Calculated properties

Ra₂PrInSe₅ (space group #36) | r2SCAN+rVV10 (remark: 4f moments left out) | magnetic moment 0.00 μ_B/atom
ottemannite Sn2S3 (space group Pnma), temperature: 600, carriers: electrons, doping: 19 | phonons at Γ and the response to a field (r2SCAN+rVV10) | static dielectric constant used in AMSET 19.0 | effective polar optical phonon energy ħω_po 25 meV
ScSbS₃ (space group #62), temperature: 300 | r2SCAN+rVV10 | κph ∥ c (300 K, BTE, r2SCAN) 1.10 W/m-K
LiNbO3-type MgTiO3 (space group R3c), gap: G0W0 | G0W0 from r2SCAN | minimum vertical gap from one-shot GW before the excitonic correction 5.94 eV
KNd₂NbO₆ (space group #12) | Boltzmann equation in the hybrid HSE06 | relative weight of the Wigner coherence term in κ_lat at room temperature (BTE with the HSE06 hybrid functional) 12.63 % | max-to-min anisotropy ratio of the phonon thermal conductivity at room temperature from HSE06 BTE calculations 1.51 | HSE06-BTE phonon thermal conductivity at room temperature, minimised over all directions 2.86 W/m-K | mean relative phonon linewidth at room temperature (BTE, HSE06) 2.73 % | Tr(κph)/3 at room temperature at the HSE06 level 3.54 W/m-K
Ca3Cu2(AsO4)4 (space group P1) | Boltzmann equation in r2SCAN+U | relative contribution of phonon coherences to the lattice thermal conductivity at room temperature (BTE, r2SCAN+U) 17.84 % | ratio of κph along the most conductive direction to that along the least conductive (300 K, Boltzmann equation, r²SCAN+U) 1.63 | smallest principal value of the lattice thermal conductivity tensor at room temperature from the Boltzmann transport equation with r²SCAN+U 1.50 W/m-K | mean relative phonon linewidth at room temperature (BTE, r2SCAN+U) 2.49 % | average lattice thermal conductivity at room temperature from the Boltzmann transport equation with r2SCAN+U 1.90 W/m-K
CuAl₃As₂Se₂ (space group #115) | r2SCAN+rVV10 | formation energy from the elements -0.66 eV/atom
ZrTiZn₂ (space group #123) | r2SCAN, for the best-conducting or the mean polarisation (remark: above a zero of ε1 at 0.19 eV that is too damped to count) | lowest plasmon energy ħω_p (highest-conductivity or averaged polarization) 15.21 eV
Li₈CaZn₄ (space group #139) | phonons alone in PBEsol, at 300 K | electronic mean free path ℓ at room temperature 7.8 nm
SrZnCl₄ (space group #88) | HSE06 hybrid DFT | calculated bandgap energy 5.98 eV
MgZn₄Te₅ (space group #82) | HSEsol | calculated minimum direct energy gap 2.42 eV | calculated SOC-corrected band gap 2.11 eV | ρ 5.30 g/cc | energy relative to the most stable decomposition products 9 meV per atom
corundum-type Ga₂O₃ | strained cells' stresses (r2SCAN) | longitudinal elastic stiffness given to AMSET 373 GPa
Bi₂Se₃ (space group #62) | HSE06+D3 | calculated minimum direct energy gap 1.47 eV | ρ 8.19 g/cc | energy relative to the most stable decomposition products -62 meV per atom [experiment: Bi2Se3 (R-3m): density 7.51 g/cm³ (298 K); Bi2Se3 (tetradymite, R-3m): band gap 0.27 eV (298 K)]
Sn₅Se₇ (space group #11) | r2SCAN meta-GGA | rigidity modulus 8 GPa | Young's modulus of elasticity 20 GPa
Ba₇In₃O₂ (space group #65), (110) slab | r2SCAN meta-GGA | work function φ 2.08 eV
AgCd₂InS₄ (space group #31) | r2SCAN meta-GGA | formation energy from the elements -0.69 eV/atom
CuInTeS (space group #24) | HSE06+D3 | calculated minimum direct energy gap 1.01 eV | calculated SOC-corrected band gap 0.87 eV | ρ 5.71 g/cc | energy relative to the most stable decomposition products 44 meV per atom
Ba2ZnGe2O7 (space group P-421m) | HSE06 hybrid DFT | calculated bandgap energy 5.04 eV
4H-ZnS (space group P63mc) | strained cells' stresses (r2SCAN) | longitudinal elastic stiffness given to AMSET 126 GPa
PbY2O2 (space group I4/mmm) | a learned potential, harmonic, on a structure that the potential relaxed and DFT didn't | frequency of the softest zone-centre optic mode with a machine-learning interatomic potential (negative when imaginary) 58 cm-1 | highest Γ-point phonon frequency without LO-TO splitting (machine-learning potential) 570 cm-1 | MLIP-predicted frequency of the softest cell-doubling mode (negative for an unstable mode) 17 cm-1 | wavenumber of the largest imaginary mode from a machine-learned force field (written as negative, 0 if absent) 0 cm-1 | maximum phonon frequency (machine-learning potential) 636 cm-1 | mean phonon frequency ⟨ω⟩ (MLIP) 266 cm-1
niter (KNO₃) | strained cells' levels (r2SCAN, without spin-orbit coupling) | hole deformation potential 0.9 eV
Sn₅S₆ (space group #12), element: Sn | r2SCAN+rVV10 | site-to-site spread in ¹¹⁹Sn isomer shift (δ_max − δ_min) 2.32 mm/s | ¹¹⁹Sn QS 1.04 mm/s
BaTaO₃ (space group #221) | r2SCAN, for the best-conducting or the mean polarisation | lowest plasmon energy ħω_p (highest-conductivity or averaged polarization) 2.04 eV
CuNi₄Se₈ (space group #216) | r2SCAN meta-GGA | ρ 6.20 g/cc | energy relative to the most stable decomposition products 12 meV per atom | atomization energy per atom 3.61 eV/atom | DOS(EF) 0.57 per eV per atom
Pb₄Zr₃TiO₁₂ (space group #6) | r2SCANh | calculated SOC-corrected band gap 3.69 eV | ρ 7.90 g/cc | energy relative to the most stable decomposition products 35 meV per atom
CaLa₃Ir₈ (space group #160) | phonons alone in r2SCAN, at 300 K | electron MFP at room temperature from r²SCAN 1.8 nm
BaZnGaF₇ (space group #14), gap: HSE06, wavelength: 589, thickness: 500 | an independent-particle absorption spectrum (r2SCAN, shifted to HSE06's gap) | calculated optical absorption edge minus bandgap 0.97 eV | index of refraction n for 589 nm light 1.51 | birefringence at 589 nm 0.012
La₁₀Sn₄O₃ (space group #139) | GGA-PBEsol | magnetic moment 0.00 μ_B/atom
CsMnH₃ (space group #166) | r2SCAN meta-GGA | calculated bandgap energy 0.65 eV
Pb₂SnO₄ (space group #135) | Boltzmann equation in r2SCAN | off-diagonal fraction κOD/κL at room temperature (BTE, r2SCAN) 9.00 % | lattice thermal conductivity anisotropy ratio κ_max/κ_min at room temperature (BTE, r2SCAN) 1.89 | minimum over directions of the lattice thermal conductivity κl at room temperature from r2SCAN Boltzmann transport 2.55 W/m-K | average phonon linewidth-to-frequency ratio at room temperature from the Boltzmann transport equation with r2SCAN 2.40 % | Tr(κL)/3 at room temperature from DFT (r2SCAN) and the Boltzmann transport equation 3.30 W/m-K
CsCu₃TiSe₄ (space group #3) | r2SCAN+rVV10 | rigidity modulus 15 GPa | Young's modulus of elasticity 38 GPa
ScGaO₃ (space group #12) | r2SCAN meta-GGA | calculated minimum direct energy gap 4.19 eV